First-principles data

formula  space group  system  method  remark  result
SrPdGa  P-62m  -  PET-OMAD-S (machine-learned potential)  -  heat of formation -0.6 eV per atom
Sc6AsS5  C2/m  -  DFT-PBEsol  -  Debye temperature (elastic) 493.2 K
In3Sn5  Pmmm  neutral interstitial tin, supercell size: 32 atoms, chemical potential limit: Sn-rich  DFT-r2SCAN  doubtful: it includes the strain energy of another functional's geometry  formation enthalpy 1.2 eV
CaAuZn3  Cmcm  -  DFT (LDA)  -  density of states within about 0.2 eV of the Fermi energy 0.424 states/eV per atom
CaIrCoSi2  I-4m2  -  PET-OMat-S (machine-learned potential)  -  lowest ω_opt(Γ) (< 0 if imaginary) 171.8 1/cm
Ca2Pt2In  C2/c  -  DFT (LDA)  -  calculated electronic band gap 0.0 eV
Sc5RhAu4(1 1 0)  P4/mmm  film thickness 9.4 Å  MS0  doubtful  density of states within about 0.2 eV of the Fermi energy 0.674 states/eV per atom
VPd2Zn  P4/mmm  neutral palladium on the zinc site, supercell of 32 atoms  r2SCAN+SOC  -  density of states within about 0.4 eV of the Fermi energy 0.668 states/eV per atom
GaAl5N4P2  Cm  silicon-for-phosphorus substitution (site 2 of 2), on 1 of 8 sublattice sites  DFT-r2SCAN  -  lattice parameter a 17.90 Å; b-axis lattice constant 3.316 Å; c-axis lattice parameter 5.419 Å; avg. dopant–NN distance (4 neighbors) 2.361 Å; relative change in volume per atom 0.231 %
stannite Cu2CdSiTe4  I-42m  iridium-for-cadmium substitution, on 1 of 4 sublattice sites  MACE-MPA-0 (machine-learned potential)  -  energy of substitution 1.9 eV
Nb11Mo(0 1 0)  Cmmm  film thickness 20.8 Å  DFT-PBEsol  -  workfunction 4.6 eV
CdZn2S3  Cmc2_1  -  MACE-MPA-0 (machine-learned potential)  -  heat of formation -0.8 eV per atom
Rh3Co7(1 1 0)  Amm2  film thickness 7.8 Å  DFT (LDA)  doubtful: it includes the strain energy of another functional's geometry  surface energy γ 3.2 J/m^2
BaSrTe2(11-20)  R3m  film thickness 7.0 Å  DFT-HSE06  -  ionisation energy 4.5 eV
RuNbO4(0 0 1)  P-42_1m  film thickness 11.5 Å  HISS  -  ionisation energy 5.5 eV
Ga2SSe2(0 1 0)  Cm  film thickness 5.6 Å  DFT-PBEsol  -  ionisation energy 5.8 eV
CaPtSi  P21/c  (010) surface, 11.5 Å film  MS1  -  workfunction 3.4 eV
Mg5Pd  P31m  -  DFT-r2SCAN  -  lattice parameter a 5.287 Å; c-axis lattice parameter 4.816 Å
RuRh2Pt(1 0 0)  I-4m2  film thickness 9.5 Å  DFT-HSE06  doubtful  density of states within about 0.2 eV of the Fermi energy 0.985 states/eV per atom
Mg2Cd3STe4(0 1 0)  Cm  film thickness 4.5 Å  DFT-r2SCAN  -  ionisation energy 6.0 eV
Rh8Al(1 1 0)  I4/mmm  film thickness 17.0 Å  r2SCAN+D3(BJ)  -  density of states within about 0.2 eV of the Fermi energy 1.405 states/eV per atom
TaWCN  P-6m2  neutral tungsten-site vacancy (next to 6 C), supercell size: 32 atoms, reference: pure elements  DFT-PBEsol  -  formation enthalpy 6.7 eV
B4PAs2Sb  Cm  tellurium-for-arsenic substitution (site 1 of 2), on 1 of 12 sublattice sites  DFT (LDA)  doubtful: it includes the strain energy of another functional's geometry  energy of substitution 2.3 eV
Pb4SSe2Te(1 1 0)  P4/mmm  film thickness 6.2 Å  r2SCAN+rVV10  -  electron affinity χ 3.0 eV
Pd3AsSe(1 0 0)  C2/m  film thickness 15.3 Å  r2SCAN+rVV10  -  workfunction 4.8 eV
NaTiS2  -  (11-20) film, about 10 Å thick, with Ag for the outermost Na  DFT-PBEsol  -  workfunction 4.5 eV
Cu4ZnCdO8  F-43m  -  PBEsol+DMFT  -  maximum long-time d-shell magnetic moment in the paramagnetic phase 1.634 μB; largest instantaneous d-shell magnetic moment 1.714 μB
La3Ru2Cu4(1 1 0)  C2/m  film thickness 7.8 Å  r2SCAN+SOC  -  workfunction 3.1 eV
Cd5Se4Te  I-4  neutral Te interstitial, 30-atom cell, from the pure elements  DFT-PBEsol  -  formation enthalpy 1.9 eV
HfCoSi  I4/mmm  -  DFT-PBEsol  -  heat of formation -0.8 eV per atom
Pt3PdSe8  -  neutral Pd vacancy in a sheet, 48-atom cell, from the pure elements  DFT-PBEsol  -  formation enthalpy 2.9 eV
rock salt ScP  Fm-3m  -  r2SCAN+SOC  -  density of states within about 0.4 eV of the Fermi energy 0.107 states/eV per atom